pristine Al(111) after an uptake of 4.8 H atoms nm⁻², recoil ejection of AlH from the surface, kick along the outward normal to the group AlH as a whole, which has 3 Al-Al and 2 Al-H bonds to the surface and whose Al lies 1.49 Å below the highest atom, 0.83 nm² cell at 0 K, one trajectory after a recoil of 1.689 eV, the departing fragment being the kicked atoms with any ligands that hung on them, less any that have broken away by r2SCAN molecular dynamics => greatest force pulling the departing fragment back 1.69 eV/Å, rise of the departing fragment at the greatest force 0.73 Å
OH-covered amorphous HfO2 (6.7 nm⁻²) whose OH was then replaced by Cl at 0.8 nm⁻², recoil ejection of HfCl from the surface, outward-normal kick to HfCl (6× Hf-O surface bonds, Hf at −2.19 Å relative to the highest atom), 1.19 nm² cell area, 0 K, one trajectory, 14.72 eV recoil, fragment comprising the kicked atoms and ligands that remained bound to them, less any that dissociated by r2SCAN molecular dynamics (remark: may be off, as the trajectory didn't conserve energy well; a learned potential made the glass) => greatest force pulling the departing fragment back 6.92 eV/Å, rise of the departing fragment at the greatest force 2.54 Å
pristine Ge(100) in the p(2×2) buckled-dimer reconstruction after an uptake of 3.1 O atoms nm⁻², recoil ejection of Ge from the surface, kick along the outward normal to the Ge atom, which has 1 Ge-Ge and 3 Ge-O bonds to the surface and is outermost, 1.28 nm² cell at 0 K, one trajectory after a recoil of 4.322 eV, the departing fragment being the kicked atoms with any ligands that hung on them, less any that have broken away by r2SCAN molecular dynamics (remark: may be off, as the trajectory didn't conserve energy well) => greatest force pulling the departing fragment back 3.05 eV/Å, rise of the departing fragment at the greatest force 0.62 Å
initially clean amorphous InGaZnO4 in which O is replaced by 2 F, 3.4 per square nanometre, recoil ejection of ZnF from the surface, kick along the outward normal to the group ZnF as a whole with ligands that it shared with its neighbours, which has 2 Zn-O, 2 Zn-F and 1 F-Ga bonds to the surface and whose Zn lies 1.20 Å below the highest atom, 1.16 nm² cell at 0 K, one trajectory after a recoil of 7.585 eV, the departing fragment being the kicked atoms with any ligands that hung on them, less any that have broken away by r2SCAN molecular dynamics (remark: may be off, as the trajectory didn't conserve energy well; a learned potential made the glass) => greatest force pulling the departing fragment back 4.03 eV/Å, rise of the departing fragment at the greatest force 0.56 Å